Simulation summary

Within PBE, MoN2Ta in Pmm2, no. 25 is found to have a wavenumber of the lowest-lying optical phonon at the Brillouin zone centre (negative if imaginary) of 165.7 cm^-1.

Within PET-OMat-S (machine-learned potential), Co3Ni2Pd2 in R3m, no. 160 is found to have an elastic stiffness c44 of 67.71 GPa.

zinc tetraphosphide in P41212, no. 92 (+2.4% uniaxial strain along [100]) was studied in PBE0@PBE, where its calculated band gap E_g equals 1.98 eV.

Within PBE, Hf2NiPtSn2 in R3m, no. 160 (remark: doubtful: it includes the strain energy of another functional's geometry) is found to have an enthalpy of formation of -0.73 eV atom⁻¹.

Within LDA, ordered Sn0.5Si0.5O2 in C2, no. 5 (-0.8% uniaxial strain along [010]) is found to have a strain energy of 0.060 meV/atom and a uniaxial normal stress (compression negative) of -0.177 GPa.

zinc-blende cadmium selenide in F-43m, no. 216 was studied in PBEsol (remark: without LO-TO splitting), where its highest Γ-point phonon frequency equals 167 cm^-1. Measurements on it find a zone-centre TO phonon of 169 cm⁻¹ (zincblende, 300 K).

perovskite rubidium manganese trifluoride was studied in PBEsol0 (remark: not the ground state), where its calculated band gap E_g equals 4.80 eV.

Within MACE-MPA-0 (machine-learned potential), CCdSSi in P3m1, no. 156 is found to have an enthalpy of formation of 0.13 eV atom⁻¹.

Within PET-OMAD-S+D3(BJ) (machine-learned potential), ordered Hf0.75Zr0.25O2 in Pmm2, no. 25 (+2.25% biaxial strain in the (100) plane) is found to have a strain energy of 9.866 meV/atom and a mean in-plane stress σ_∥ (positive = tensile) of 6.250 GPa.

Within LDA, ordered InP0.25As0.75 in P3m1, no. 156 (remark: doubtful) is found to have an elastic stiffness c44 of 22.57 GPa, a ν_H of 0.322, a Vickers hardness (empirical model) of 3.777 GPa, a longitudinal wave speed c_L in a polycrystal of 4.157 km/s, an isotropic aggregate V_S of 2.131 km/s and a Debye temperature derived from elastic moduli of 237.0 K.

B20 cobalt monosilicide (at 8 GPa) was studied in r2SCAN, where its cell volume per atom equals 10.2 Å³/atom.

Within LDA, ordered Sn0.5Ge0.5 in P63mc, no. 186 (at 6 GPa) is found to have an enthalpy with the Pmma phase taken as zero of -19.00 meV/atom.

Ca3Zr2O7 in I4/mmm was studied in PBEsol, where its electron effective mass m* equals 0.53 mₑ.

MgCdSn2O6 in R3 (+1% biaxial strain in the (0001) plane) was studied in HSE06@PBE, where its calculated direct band gap equals 3.098 eV.

Within MACE-MPA-0+D3(BJ) (machine-learned potential), ordered Sc0.6Ga0.2Al0.2N in I4mm, no. 107 (+1.5% biaxial strain in the (001) plane) is found to have a cell volume per atom of 10.7 Å³/atom.

Within PBEsol, GaLu2Pt8Sb in R3m, no. 160 (at 5 GPa) (remark: doubtful: the average over energy may be far from the value at the Fermi level itself, and can even change the other way) is found to have an electronic DOS in a window of about ±0.4 eV centered on the Fermi energy of 0.432 states/eV per atom.

ordered PbSi0.5Ge1.5 in Cm, no. 8 (+3.6% uniaxial strain along [001], other dimensions held) was studied in PBEsol, where its mean distance to the closest neighbouring atom equals 2.552 Å, its minimum first-shell distance around Ge equals 2.432 Å and its longest Ge–neighbour distance in the first coordination sphere equals 2.763 Å.

orthorhombic perovskite potassium niobium oxide (started as Amm2) was studied in PBE (remark: doubtful: it includes the strain energy of another functional's geometry), where its energy relative to the P4mm phase equals -2.82 meV/atom.

CdO in F-43m was studied in PBEsol+U, where its Hill-averaged shear modulus G_H equals 15.60 GPa, its Hill Young's modulus E_H equals 44.60 GPa, its elastic stiffness c11 equals 114.0 GPa, its elastic stiffness c12 equals 101.2 GPa, its elastic stiffness c44 equals 27.81 GPa and its ν_H equals 0.429.

A 2D form of BiSbSeTe2 was studied in HSEsol (remark: doubtful), where its electron affinity χ equals 4.55 eV.

Within PBEsol, CSiZr2 in R-3m, no. 166 is found to have a cell volume per atom of 15.8 Å³/atom.

AuBr4Cu3 in I4/mmm, no. 139 was studied in PBE, where its enthalpy of formation equals -0.06 eV atom⁻¹.

Within PBE, CoCu in P3m1 is found to have a lattice parameter a of 2.510 Å, a c of 12.56 Å, a density of 8.901 g/cm^3, a mean distance to the closest neighbouring atom of 2.481 Å, a minimum first-shell distance around Co of 2.421 Å and a longest Co–neighbour distance in the first coordination sphere of 2.581 Å.

Within revPBE+D3, BiSbSe2Te in R3m is found to have an enthalpy of formation of -0.25 eV atom⁻¹.